Simulation summary

Q: What does PET-MAD-S 1.6 (machine-learned potential) give for Hf₆PtAl₂ intermetallic [P6̄2m] (at 6 GPa)?
A: The lowest ω_opt(Γ) (< 0 if imaginary) is 84.93 cm-1.

Task: estimate the HSE result for TaAuAl [P63/mmc].
Answer: lowest ω_opt(Γ) (< 0 if imaginary) 58.73 cm-1

Q: What does PET-OMAD-S+D3(BJ) (machine-learned potential) give for ScAs₃S₆ [R3m] (on the lattice of ScAs3Se6)?
A: The lowest ω_opt(Γ) (< 0 if imaginary) is 14.18 cm-1.

Q: What does MACE-MPA-0+D3(BJ) (machine-learned potential) give for InCd₂NaSe₃S [Cm]?
A: The lowest ω_opt(Γ) (< 0 if imaginary) is 41.48 cm-1.

Task: estimate the HSE12 result for ordered Ba₂Sb₀.₅As₀.₅ [P4/mmm].
Answer: lowest ω_opt(Γ) (< 0 if imaginary) 41.45 cm-1

Q: What does Stillinger-Weber (force field) give for Zn₆S₅Te [Cm] (-1% uniaxial strain along [010])?
A: The lowest ω_opt(Γ) (< 0 if imaginary) is 71.56 cm-1.

Q: What does HSE give for SrCaMgPAs [Cmc21] (at 1.5 GPa)?
A: The lowest ω_opt(Γ) (< 0 if imaginary) is 83.60 cm-1.

Q: What does GGA-PBEsol give for In₃AsSb₂ [Pmm2]?
A: The lowest ω_opt(Γ) (< 0 if imaginary) is 32.14 cm-1, the κl,avg (300 K) is 8.000 W/m·K and the average κL at room temperature (isotopically pure) is 8.019 W/m·K.

Task: estimate the PET-OMAD-S+D3(BJ) (machine-learned potential) result for the indium gallium aluminum antimonide InGa₃Al₂Sb₆ [C222].
Answer: lowest ω_opt(Γ) (< 0 if imaginary) 43.63 cm-1, κl,avg (300 K) 11.26 W/m·K and average κL at room temperature (isotopically pure) 11.34 W/m·K

Q: What does r²SCAN give for the gold lanthanum oxide AuLaO₂ [P6₃/mmc]?
A: The lowest ω_opt(Γ) (< 0 if imaginary) is -88.13 cm-1.

Q: What does GGA-PBEsol give for TiIrCoAl intermetallic [F4̄3m] (on the lattice of HfIrCoAl)?
A: The lowest ω_opt(Γ) (< 0 if imaginary) is 150.4 cm-1.

Task: estimate the r²SCAN result for Mg2Y3Sc [P4/mmm].
Answer: lowest ω_opt(Γ) (< 0 if imaginary) 74.04 cm-1

Q: What does GGA-PBEsol give for Sc₂SSe₂ [C2/m]?
A: The lowest ω_opt(Γ) (< 0 if imaginary) is 98.77 cm-1.

Q: What does GGA-PBEsol give for the rubidium osmium fluoride RbOsF₆ [R3̄m]?
A: The lowest ω_opt(Γ) (< 0 if imaginary) is -32.95 cm-1.

Q: What does HSE give for the silver copper gallium arsenide Ag₄CuGaAs [P4/mmm] (remark: doubtful: it relaxed to a cell whose proportions differ from the given one's by over 8%)?
A: The lowest ω_opt(Γ) (< 0 if imaginary) is 29.26 cm-1.

Q: What does SevenNet-l3i5 (machine-learned potential) give for InTi₄O₂S [P6̄m2]?
A: The lowest ω_opt(Γ) (< 0 if imaginary) is 60.00 cm-1.